Simulation summary

tetragonal tungsten bronze K$_3$Li$_2$Nb$_5$O$_{15}$ (P4/mbm, No. 127), +3% (110) biaxial strain | r²SCAN+rVV10 | calculated energy band gap: 2.02 eV; vs observed: unstrained K3Li2Nb5O15 (P4bm): band gap 3.2 eV (298 K)
C12H8AgN5O3 (C2), 3 GPa | rVV10 | electron band mass: 1.96 m_e
SnPtS$_4$ (P2/c, No. 13) | r²SCAN | m$_h$* (harmonic average over directions): 0.846 m_e | total energy with respect to the Imma-ordered phase: -11.39 meV per atom
FeNb$_2$S$_6$ (Cm, No. 8), ordered, space group Cm, 56% unlike pairs | PBEsol+DMFT | maximum dynamically screened moment of a d shell in the paramagnetic state: 0.461 μ_B | largest instantaneous d-shell magnetic moment: 1.760 μ_B | m*/m$_{band}$: 1.521
La$_2$Te$_2$S (R$\bar{3}$m, No. 166), -3% (0001) biaxial strain | HSE06+D3 | electron band mass: 0.44 m_e
Ti2V2CN3 (Cmmm) | TPSS | density of states within about 0.2 eV of the Fermi energy: 0.519 states/eV per atom
Na$_2$TaNbO$_6$ (R3, No. 146) | GW (G₀W₀@r²SCAN) | calculated energy band gap: 4.37 eV
InGaB$_2$As$_4$ (Cm, No. 8) | r²SCAN-L | photon energy at which the absorption coefficient reaches 10 μm⁻¹: 2.097 eV | reflectance at 589 nm: 38.73 % | refractive index at 589 nm: 4.239 | optical extinction coefficient at a wavelength of 589 nm: 0.478 | refractive index at 193 nm: 1.361 | optical extinction coefficient at a wavelength of 193 nm: 2.731
ZnWO4 (P2/c), -1% biaxial strain in the (010) plane | GAM | calculated E$_g$^dir: 3.055 eV
CrPd$_2$ (P2$_1$/m, No. 11) | rMS-RPBEl | net magnetization: 0.00 μB per atom
Rh3VAs4 (Pm) | PBEsol | compression modulus: 173 GPa
Hf$_3$TiRh$_4$As$_4$ (Pm, No. 6), cell parameters taken from Hf$_3$TiRh$_4$Si$_4$ | r²SCAN+SOC (remark: doubtful: the average over energy may be far from the value at the Fermi level itself, and can even change the other way) | density of states within about 0.4 eV of the Fermi energy: 0.266 states/eV per atom
GaAl$_4$P$_5$ (I$\bar{4}$m2, No. 119) | vdW-DF-C09 | calculated E$_g$^dir: 1.562 eV
La2Pd2O7 (Fd-3m) | mTASK | electron band mass: 0.97 m_e
In$_2$Ti$_2$O$_7$ (C2/m, No. 12), +1% (001) biaxial strain | B1WC | calculated energy band gap: 4.58 eV
AcAuTeO$_6$ (P312, No. 149) | r²SCAN (remark: doubtful: a missing or small moment may come from starting with too little spin, or none) | density of states within about 0.2 eV of the Fermi energy: 0.865 states/eV per atom
niobium trialuminide (Pm$\bar{3}$m, No. 221) | r²SCAN | elastic constant C$_{44}$: 105.9 GPa | Poisson's ratio (Voigt–Reuss–Hill average): 0.257 | longitudinal wave speed c$_L$ in a polycrystal: 7.192 km/s | polycrystalline shear wave velocity: 4.113 km/s | Debye characteristic temperature from elastic data: 543.3 K
LiNaAl$_2$Se$_4$ (I$\bar{4}$2m, No. 121), cell parameters taken from LiAgAl$_2$Se$_4$ | PET-MAD-S 1.6 (machine-learned potential) | elastic constant C$_{44}$: 8.00 GPa | Poisson's ratio (Voigt–Reuss–Hill average): 0.374 | longitudinal wave speed c$_L$ in a polycrystal: 4.303 km/s | polycrystalline shear wave velocity: 1.932 km/s | Debye characteristic temperature from elastic data: 225.8 K
KNaCdSnS$_4$ (I$\bar{4}$, No. 82), [100], [001] shear strain component = +2.25% | HSE06 | avg. NN distance r$_{NN}$: 2.561 Å | d$_{min}$(Na–first shell): 2.795 Å | longest Na bond length in the first coordination shell: 2.808 Å
plutonium(III) chloride (P6$_3$/mmc, No. 194) | PBEsol+SOC | net magnetization: 1.17 μB per atom
Ca$_2$HfTiO$_6$ (I4/m, No. 87) | PBEsol | ΔE$_f$: -3.35 eV/atom
LaIr$_2$In$_2$ (I4/mmm, No. 139) | PBEsol | wavenumber of the lowest-lying optical phonon at the Brillouin zone centre (negative if imaginary): 31.01 1/cm
Ga$_4$Se$_3$S (P6$_3$mc, No. 186), under 4.5 GPa pressure | rev-vdW-DF2 | m$_h$* (harmonic average over directions): 0.218 m_e
paramontroseite vanadium(IV) oxide (Pnma, No. 62), uniaxially strained by +1% along [001] | BEEF-vdW | calculated energy band gap: 0.00 eV; vs observed: unstrained VO2 (P21/c): band gap 0.6 eV